Calculations on B on Si's site with added H near the interface of SiO2 on the polar faces of 4H-SiC (3.7 Å into the 4H-SiC from interface 1, the Si face, (0001), of 4H-SiC against SiO2) with HSE06 (remark: one site in one model; not checked against measurements) yield a passivation reaction energy referenced to H2 molecules, with the Fermi level at midgap of 4H-SiC (negative = exothermic) of -0.52 eV.